| Crystal | System | Method | Remark | Result |
|---|---|---|---|---|
| Ge dangling bond (backed by two Si and one Ge) with added SH near the interface of SiO2 on relaxed Si0.25Ge0.75(001) | 1.4 Å from interface 1 on the Si$_{0.25}$Ge$_{0.75}$ side | r²SCAN | one site in one model; the site was built around H, so may be tight; a lower structure may be missing; its depth differs with its charge; not checked against measurements | binding energy (positive if bound) relative to a free SH radical (charge 0 before and after) 2.12 eV; binding energy (positive if bound) relative to a free SH radical (Fermi level at the VBM of Si0.25Ge0.75) 2.12 eV; binding energy (positive if bound) relative to a free SH radical (Fermi level at mid-gap of Si0.25Ge0.75) 2.12 eV; binding energy (positive if bound) relative to a free SH radical (Fermi level at the CBM of Si0.25Ge0.75) 1.93 eV |
| SiO2 on Si0.75Ge0.25(110) strained to Si | Si dangling bond (backed by three Si, a centre of the Pb family) with added SH near the interface, 0.8 Å into the Si0.75Ge0.25 from interface 2 | HSE | one site in one model; the site was built around H, so may be tight; a lower structure may be missing; not checked against measurements | binding energy (positive if bound) relative to a free SH radical (charge 0 before and after) 1.74 eV; binding energy (positive if bound) relative to a free SH radical (Fermi level at the VBM of Si0.75Ge0.25) 1.74 eV; binding energy (positive if bound) relative to a free SH radical (Fermi level at mid-gap of Si0.75Ge0.25) 1.74 eV; binding energy (positive if bound) relative to a free SH radical (Fermi level at the CBM of Si0.75Ge0.25) 1.70 eV |